Simulation summary

Ag2CdGeSSe3 in No. 8 by r2SCAN+rVV10 -> shear modulus 13 GPa, Young's modulus 37 GPa
ordered Sr0.75Ca0.25O in No. 221 by r2SCAN+rVV10 -> shear modulus 65 GPa, Young's modulus 161 GPa
1T-Se2Sn by r2SCAN+rVV10 -> shear modulus 20 GPa, Young's modulus 49 GPa
Al5CoMn in No. 63 by DFT (r2SCAN) -> shear modulus 79 GPa, Young's modulus 193 GPa
L21 MgNi2Sn by r2SCAN+rVV10 -> shear modulus 57 GPa, Young's modulus 150 GPa
TiMnZnGa in Pmmm by DFT (r2SCAN) -> shear modulus 66 GPa, Young's modulus 163 GPa
In2S2Te in No. 109 by r2SCAN+rVV10 -> shear modulus 13 GPa, Young's modulus 33 GPa
Ag2MgO4 in No. 141 by r2SCAN+U -> shear modulus 28 GPa, Young's modulus 75 GPa
O9Rb2Si3Ti in No. 176 by DFT (r2SCAN) -> shear modulus 56 GPa, Young's modulus 135 GPa
C3Hf2Nb2 in No. 12 by DFT (r2SCAN) -> shear modulus 146 GPa, Young's modulus 359 GPa
ordered TiSb0.5P0.5 in No. 194 by DFT (r2SCAN) -> shear modulus 77 GPa, Young's modulus 190 GPa
alpha-Si4Zr5 by DFT (r2SCAN) -> shear modulus 89 GPa, Young's modulus 221 GPa
Bi2Sb2Se3 in No. 166 by r2SCAN+D4 -> shear modulus 18 GPa, Young's modulus 45 GPa
GaMn2V in No. 225 by DFT (r2SCAN) -> shear modulus 67 GPa, Young's modulus 165 GPa
Co2Mg3Nd4 in No. 10 by DFT (r2SCAN) -> shear modulus 19 GPa, Young's modulus 50 GPa
B2FeMn2 in No. 127 by DFT (r2SCAN) -> shear modulus 164 GPa, Young's modulus 394 GPa
AgBiP2S6 in No. 2 by r2SCAN+rVV10 -> shear modulus 18 GPa, Young's modulus 44 GPa
Au2S2Sr in No. 141 by DFT (r2SCAN) -> shear modulus 14 GPa, Young's modulus 37 GPa
As2OSr4 in No. 139 by DFT (r2SCAN) -> shear modulus 36 GPa, Young's modulus 87 GPa
O14RaTa8 in No. 55 by DFT (r2SCAN) -> shear modulus 125 GPa, Young's modulus 312 GPa
Sn4Sr3 in No. 63 by DFT (r2SCAN) -> shear modulus 20 GPa, Young's modulus 51 GPa
MgZr8 in No. 139 by DFT (r2SCAN) -> shear modulus 34 GPa, Young's modulus 89 GPa
Cs6Hg4Cd in P63mc by r2SCAN+rVV10 -> shear modulus 2 GPa, Young's modulus 6 GPa
Pd3Pb2Te2 in Pmmn by r2SCAN+rVV10 -> shear modulus 21 GPa, Young's modulus 55 GPa
NiAu2GeO4 in P2/c by r2SCAN+U -> shear modulus 59 GPa, Young's modulus 159 GPa
Cs2SnTe5 in No. 140 by r2SCAN+rVV10 -> shear modulus 10 GPa, Young's modulus 26 GPa
Ag6Sn2Sr in No. 123 by DFT (r2SCAN) -> shear modulus 22 GPa, Young's modulus 58 GPa
ordered Al2CSe0.5S0.5 in No. 156 by DFT (r2SCAN) -> shear modulus 27 GPa, Young's modulus 66 GPa
AgAl2CuS4 in No. 82 by r2SCAN+rVV10 -> shear modulus 27 GPa, Young's modulus 74 GPa
cubic double perovskite Ba2CaO6Os by DFT (r2SCAN) -> shear modulus 62 GPa, Young's modulus 159 GPa
AuCu3-type In3Sc in No. 221 by DFT (r2SCAN) -> shear modulus 24 GPa, Young's modulus 65 GPa
NiO6Rh3 in No. 10 by DFT (r2SCAN) -> shear modulus 85 GPa, Young's modulus 226 GPa